Computed values

[the study of adsorption in BEEF-vdW (on RPBE's structures)] Mg9In (space group P-6m2), (0001) surface, slab: large: standard deviation of the chlorine adsorption energy over the BEEF-vdW ensemble = 0.26 eV
[the study of adsorption in BEEF-vdW (on RPBE's structures)] cubic CaYAl₄(111) slab (space group F-43m): standard deviation of the chlorine adsorption energy over the BEEF-vdW ensemble = 0.27 eV